First-principles data

According to PBEsol ΔSCF on r²SCAN+rVV10 geometries, a C atom (in C7H9MgO3; bonded to 2 H and 2 C) of the adsorbed product of the step O-Mg(EtCp)* + O3 → O-Mg(EtCpO3)* (earlier: Mg(EtCp)2 binds at O-H and loses EtCp as EtCpH) on (101) surface of α-cristobalite SiO₂ with a single-silanol density of 4.9 nm⁻² (adsorption density 0.61 nm⁻²) (remark: not checked against measurements; the product may have lower forms) has a core-level C 1s binding-energy shift (relative to C bonded to 2 H and 2 C in gaseous Mg(EtCp)2) of -0.80 eV.
At the HSE06 ΔSCF on r²SCAN+rVV10 geometries level, a C atom (in C9H17HfN2; bonded to H, 2 C and Hf; one of 5 alike) of the adsorbed product of the step HfCp(NMe2)3 → Hf(C5H5)(NMe2)2* + NMe2* on bare monoclinic HfO2(-111) (coverage 0.76 per nm²) (remark: not checked against measurements; the product may have lower forms) shows a C 1s binding energy shift relative to C bonded to H, 2 C and Hf in gas-phase HfCp(NMe2)3 of 0.02 eV.
According to r²SCAN ΔSCF on r²SCAN+rVV10 geometries, a C atom (bonded to H, 2 C and Hf; C-C 1.41 to 1.42 Å, C-Hf 2.53 Å; one of 5 alike) of intact adsorbed HfCp2Cl2 on monoclinic ZrO₂(1̄11) hydroxylated to 4.5 bridged OH groups/nm² (adsorption density 0.75 nm⁻²) (remark: not checked against measurements; partly dissociated, with a bond stretched by over 18%; at best metastable, as a reacted form is lower; a bond of the surface opens) has a core-level C 1s binding-energy shift (relative to C bonded to H, 2 C and Hf in gaseous HfCp2Cl2) of -1.32 eV, an initial-state part of the C 1s shift (relative to C bonded to H, 2 C and Hf in gaseous HfCp2Cl2) of -0.41 eV and a final-state (screening) part of the C 1s shift (relative to C bonded to H, 2 C and Hf in gaseous HfCp2Cl2) of -0.91 eV.